DFT results

We ran r²SCAN on hexagonal Co$_3$InSn$_2$ (P6/mmm) and found that its cobalt electric field gradient (V$_{zz}$) is -3.62 ×10²¹ V/m², its Co quadrupolar asymmetry parameter η$_Q$ is 0.98, its Co NQCC (absolute value) is 36.7 MHz, its Co NQR frequency ν$_{NQR}$ (highest line) is 7.05 MHz, its indium electric field gradient (V$_{zz}$) is 37.5 ×10²¹ V/m² and its In quadrupolar asymmetry parameter η$_Q$ is 0.10.
When orthorhombic BaAgScS$_3$ (Cmcm) is calculated with r²SCAN, the silver electric field gradient (V$_{zz}$) is -3.22 ×10²¹ V/m², the Ag quadrupolar asymmetry parameter η$_Q$ is 0.54, the barium electric field gradient (V$_{zz}$) is 4.14 ×10²¹ V/m², the Ba quadrupolar asymmetry parameter η$_Q$ is 0.35, the Ba NQCC (absolute value) is 23.6 MHz and the Ba NQR frequency ν$_{NQR}$ (highest line) is 12.1 MHz.
When tetragonal Sr$_3$SnS$_4$ (I4/mmm) is calculated with r²SCAN+rVV10, the tin electric field gradient (V$_{zz}$) is 1.95 ×10²¹ V/m² and the Sn quadrupolar asymmetry parameter η$_Q$ is 0.00.
When tetragonal La$_2$ZrZn (P4mm) is calculated with r²SCAN, the zirconium electric field gradient (V$_{zz}$) is 7.86 ×10²¹ V/m², the Zr quadrupolar asymmetry parameter η$_Q$ is 0.00, the Zr NQCC (absolute value) is 33.5 MHz, the Zr NQR frequency ν$_{NQR}$ (highest line) is 10.0 MHz, the zinc electric field gradient (V$_{zz}$) is -0.96 ×10²¹ V/m² and the Zn quadrupolar asymmetry parameter η$_Q$ is 0.00.
We ran r²SCAN on tetragonal Y$_2$PdPt$_4$Ga$_3$ (P-4m2) and found that its yttrium electric field gradient (V$_{zz}$) is 5.43 ×10²¹ V/m², its Y quadrupolar asymmetry parameter η$_Q$ is 0.21, its palladium electric field gradient (V$_{zz}$) is -3.64 ×10²¹ V/m², its Pd quadrupolar asymmetry parameter η$_Q$ is 0.00, its Pd NQCC (absolute value) is 58.0 MHz and its Pd NQR frequency ν$_{NQR}$ (highest line) is 17.4 MHz.
We ran r²SCAN on cubic Rb$_2$HfTeO$_6$ (Fm-3m) and found that its rubidium electric field gradient (V$_{zz}$) is 0.00 ×10²¹ V/m², its hafnium electric field gradient (V$_{zz}$) is 0.00 ×10²¹ V/m², its tellurium electric field gradient (V$_{zz}$) is 0.00 ×10²¹ V/m², its oxygen electric field gradient (V$_{zz}$) is 13.1 ×10²¹ V/m², its O quadrupolar asymmetry parameter η$_Q$ is 0.00 and its O NQCC (absolute value) is 8.14 MHz.
We ran r²SCAN on hexagonal ScSe (P6$_3$/mmc) and found that its scandium electric field gradient (V$_{zz}$) is -2.96 ×10²¹ V/m², its Sc quadrupolar asymmetry parameter η$_Q$ is 0.00, its Sc NQCC (absolute value) is 15.7 MHz, its Sc NQR frequency ν$_{NQR}$ (highest line) is 3.37 MHz, its selenium electric field gradient (V$_{zz}$) is 3.21 ×10²¹ V/m² and its Se quadrupolar asymmetry parameter η$_Q$ is 0.00.
When rhombohedral Rb$_2$SiTe$_3$O$_{12}$ (R-3m) is calculated with r²SCAN, the tellurium electric field gradient (V$_{zz}$) is -16.3 ×10²¹ V/m² and the Te quadrupolar asymmetry parameter η$_Q$ is 0.14.